Computed values

We ran DFT-PBEsol on a thin (001)-oriented layer of InRh2Ta2 (approximately 8 Å thick, indexed in the ordered unit cell, with Nb on the outermost Ta sites) and found that its mean nearest-neighbour (NN) spacing is 2.654 Å, its geometric thickness (center to center of the outermost atoms) is 6.369 Å and its nearest-neighbour separation between a substitutional atom and the host film is 2.595 Å. We ran DFT-r2SCAN on the (1 0 1) surface of tetragonal AuZr4As (P4/mcc) (8.4 Å slab) and found that its mean nearest-neighbour (NN) spacing is 2.749 Å, its slab thickness between the outermost nuclei is 6.929 Å and its minimum distance between any two atoms is 2.687 Å. We ran DFT-r2SCAN on the (110) surface of ZrPtPdIn (F-43m) (4.6 Å film) and found that its mean nearest-neighbour (NN) spacing is 2.695 Å, its slab thickness between the outermost nuclei is 2.715 Å and its minimum distance between any two atoms is 2.628 Å. We ran DFT-r2SCAN on the (100) surface of Sn5As4P (I4/mmm) (8.0 Å film) and found that its mean nearest-neighbour (NN) spacing is 2.700 Å, its slab thickness between the outermost nuclei is 6.809 Å and its minimum distance between any two atoms is 2.578 Å. We ran DFT-r2SCAN on the (0 1 0) surface of orthorhombic PdAg2O2 (Immm) (4.5 Å slab) and found that its mean nearest-neighbour (NN) spacing is 2.144 Å, its slab thickness between the outermost nuclei is 2.560 Å and its minimum distance between any two atoms is 2.040 Å. When the (1 0 0) surface of triclinic SrCl4 (P-1) (5.1 Å slab) is calculated with DFT-r2SCAN, the mean nearest-neighbour (NN) spacing is 2.476 Å, the slab thickness between the outermost nuclei is 3.658 Å and the minimum distance between any two atoms is 2.082 Å. When the (11-20) surface of HfZrB4 (P6/mmm) (6.3 Å film) is calculated with DFT-r2SCAN, the mean nearest-neighbour (NN) spacing is 1.996 Å, the slab thickness between the outermost nuclei is 4.941 Å and the minimum distance between any two atoms is 1.737 Å. We ran DFT-HSE06 on the (1 0 0) surface of tetragonal ordered Mg0.5Cd0.5S (P-4m2) (14.2 Å slab) and found that its mean nearest-neighbour (NN) spacing is 2.454 Å, its slab thickness between the outermost nuclei is 12.57 Å and its minimum distance between any two atoms is 2.370 Å.